| compound | system | functional | remark | overall permeation barrier along the optimal minimum-energy path (MEP) through the glass, referenced to the isolated gas species [eV] | diffusion energy barrier ΔE_diff (top of the easiest pathway through the glass, with the lowest-energy site as zero) [eV] |
|---|---|---|---|---|---|
| amorphous phase of SiO₂ | one H2O molecule, bottleneck geometry for a single cell: centre to nearest atom of the empty glass 2.16 Å, ring composition 8 Si and 8 O, shortest guest–glass separation H···O 2.00 Å | rev-vdW-DF2 on r2SCAN+rVV10 geometries | the same calculation in r2SCAN+rVV10 missed its lab check on average over such films; a learned potential made the glass | 0.22 | 0.66 |